{"compound": "WMoO6", "space_group": "R3m", "system": "+1% uniaxial strain along [0001]", "method": "HSE", "calculated smallest direct gap [eV]": 3.517, "energy relative to the unstrained cell [meV/atom]": 0.653, "uniaxial stress, positive in tension [GPa]": 1.506}
{"compound": "Ca2CdTe2S", "space_group": "Immm", "system": "on the lattice of Ca2MgTe2S", "method": "HSE", "calculated smallest direct gap [eV]": 2.303}
{"compound": "Si2ClF5", "space_group": "I4mm", "method": "HSE", "calculated smallest direct gap [eV]": 5.605, "hole mass (harmonic mean over directions) [m_e]": 3.603}
{"compound": "Al₄As₂NSb", "space_group": "I4̄", "method": "evGW0@r2SCAN", "calculated smallest direct gap [eV]": 1.013}
{"compound": "AlK₂LuO₄", "space_group": "P2/m", "method": "DD-RSH-CAM", "calculated smallest direct gap [eV]": 6.756}
{"compound": "GaIn₃SSe₃", "space_group": "Cm", "system": "uniaxially strained by +0.5% along [001]", "method": "HISS", "calculated smallest direct gap [eV]": 1.677}
{"compound": "PbSe₂Sr", "space_group": "R3̄m", "method": "WC", "calculated smallest direct gap [eV]": 1.340}
{"compound": "As₂MgS₆", "space_group": "C2/m", "method": "HSE", "remark": "doubtful: the k-points may have missed a band edge, or a crossing of bands", "calculated smallest direct gap [eV]": 0.155}
{"compound": "Ga₄InP₂Sb₃", "space_group": "R3m", "system": "at 1 GPa", "method": "MVS", "calculated smallest direct gap [eV]": 0.377}
{"compound": "Pb3Zn2Se5", "space_group": "R3m", "system": "on the lattice of Pb3Zn2S5", "method": "HISS+SOC", "calculated smallest direct gap [eV]": 0.920}
{"compound": "ScZnAlO4", "space_group": "R3m", "system": "-2.4% uniaxial strain along [0001]", "method": "GGA-PBEsol", "calculated smallest direct gap [eV]": 3.273}
{"compound": "ordered In₀.₂Ga₀.₈Sb", "space_group": "R3m", "system": "at 4.5 GPa", "method": "r²SCAN", "calculated smallest direct gap [eV]": 0.467}
{"compound": "Bi₂GeO₅", "space_group": "Cmc2₁", "system": "biaxially strained by +3% in the (001) plane, cell otherwise fixed", "method": "HSE", "calculated smallest direct gap [eV]": 3.824, "measured": "Bi2GeO5 (orthorhombic, Cmc21): optical gap 3.35 eV (powder, nanostructure, from absorption edge near 370 nm, nanosheet microflowers, UV-vis diffuse reflectance)"}
{"compound": "AsGa₄PSb₂", "space_group": "I4̄", "system": "uniaxially strained by +1.5% along [100], zero transverse strain", "method": "HSE", "calculated smallest direct gap [eV]": 1.087, "energy relative to the unstrained cell [meV/atom]": 1.836, "uniaxial stress, positive in tension [GPa]": 1.558}
{"compound": "NaNCO", "space_group": "R3m", "method": "GW (G₀W₀@PBE)", "calculated smallest direct gap [eV]": 7.903}
{"compound": "GeSi₅", "space_group": "I4̄m2", "system": "uniaxially strained by -2.4% along [001]", "method": "B1WC", "calculated smallest direct gap [eV]": 0.941}